Simulation summary

Formula & Space group & Case & Theory & Remark & Result \\
\hline
hexagonal Ti & P6$_{3}$/mmc & γ-line for a rigid shift of 1/3[1-100] on the (0001) plane & r²SCAN & not checked against measurements; this method probably overstates the magnetism & γ$_{usf}$ with in-plane atomic positions held fixed and relaxation along the plane normal 462 mJ/m²; u$_{max}$/u$_{slip}$ on the γ-line, with relaxation only perpendicular to the slip plane 0.74; ideal shear strength (atoms relaxed only normal to the slip plane) 6.68 GPa; generalized stacking fault energy (GSFE) at the end of the slip path, relaxed only normal to the fault plane 343 mJ/m² \\
FeAl & Pm-3m & slip by 1/2[11-1] on (112) & LDA on r²SCAN geometries & not checked against measurements & γ$_{usf}$ with in-plane atomic positions held fixed and relaxation along the plane normal 1228 mJ/m²; generalized stacking fault energy (GSFE) at the end of the slip path, relaxed only normal to the fault plane 616 mJ/m² \\